Calculated properties

crystal & space group & case & method & remark & result \\
\hline
TiAs (titanium monoarsenide) & Cmcm & - & r2SCAN & - & density of states N(E) averaged over approximately EF ± 0.4 eV 0.528 states/eV per atom \\
Li3Ag2O4 & C2/m & - & AM05 & - & density of states N(E) averaged over approximately EF ± 0.4 eV 0.439 states/eV per atom \\
Zr3Ag3S8 & R-3m & - & r2SCAN & - & density of states N(E) averaged over approximately EF ± 0.4 eV 0.279 states/eV per atom \\
Ba2Ir3AgSn4 & C222 & Bi_Sn defect (site 1 of 3), site fraction 1/12 & r2SCAN & - & energy of substitution 0.46 eV \\
Sc3Zn4Al2 & C2/m & - & r²SCAN+D3(BJ)-ATM & - & E_f -0.47 eV atom⁻¹ \\
BaRhBiO6 & P312 & - & LDA & - & highest spin moment of any atom 0.969 Bohr magnetons \\
(100) Zr3Al2 surface & P42/mnm & thickness t = 3.8 Å & vdW-DF2 & - & density of states N(E) averaged over approximately EF ± 0.2 eV 1.545 states/eV per atom \\
SrPt3P & C2/m & Al_Pt defect (12-fold site), site fraction 1/18 & r²SCAN+SOC & doubtful: it includes the strain energy of another functional's geometry & energy of substitution 0.03 eV \\
Fe3Al & Fm-3m & Au substituting for Fe (next to 8 Fe), 1 in 24 & PBEsol & - & density of states N(E) averaged over approximately EF ± 0.4 eV 0.999 states/eV per atom; spin polarization ratio near the Fermi energy -26.59 %; highest spin moment of any atom 2.392 Bohr magnetons \\
Sc4Co6InGa & P-3m1 & - & r2SCAN & doubtful: it relaxed to a cell whose proportions differ from the given one's by over 8% & mixing enthalpy with respect to P63/mmc Sc2Co3Ga and P63/mmc Sc2Co3In -56.23 meV/atom; Hill-averaged Poisson ratio 0.337; longitudinal wave speed cL in a polycrystal 5.147 km/s; shear sound speed (polycrystalline) 2.553 km/s; θD from the mean sound velocity 344.0 K \\
(100) Mn2Hg5 surface & P4/mbm & thickness t = 9.7 Å & r²SCAN+rVV10 & - & density of states N(E) averaged over approximately EF ± 0.2 eV 0.412 states/eV per atom; spin polarization ratio near the Fermi energy -18.86 %; highest spin moment of any atom 4.299 Bohr magnetons \\
(100) TiPtAuCu surface & I-4m2 & thickness t = 9.7 Å & HSE06 & - & work function 4.91 eV \\
(100) KNa2VO4 surface & I-42m & thickness t = 8.6 Å & PBEsol & - & theoretical E_gap 3.43 eV \\
(11-20) SrLaPt2As2 surface & P-3m1 & thickness t = 8.6 Å & BEEF-vdW & - & density of states N(E) averaged over approximately EF ± 0.2 eV 0.825 states/eV per atom \\
WAlO4 & C2/m & Ge_Al defect, site fraction 1/6 & r2SCAN & - & highest spin moment of any atom 0.211 Bohr magnetons \\
Nb6AlGa & Pm-3 & - & rSCAN & - & cell volume per atom 17.2 Å³/atom \\